{"formula": "orthorhombic In4AlPAs4", "sg": "Imm2, No. 44", "case": "+3% strain along the [100] axis, no transverse cell relaxation", "xc": "r²SCAN+D4", "strain-induced change in total energy [meV/atom]": 8.230, "applied uniaxial stress (σ > 0 for tension) [GPa]": 3.242}